Calculations on the gas-phase dissociative electron attachment e⁻ + Mo(NtBu)2(NMe2)2 → Mo(NtBu)(NMe2)2⁻ + NtBu with ωB97M-V//ωB97X-D3(BJ) (remark: not checked against measurements) yield a thermochemical threshold energy at 0 K of 4.05 eV.
With CCSD(T)//ωB97X-D3(BJ), we obtain for the gas-phase reaction e + Be(OH) → Be⁺ + OH + 2e (remark: not checked against measurements) a thermochemical threshold energy at 0 K of 13.79 eV.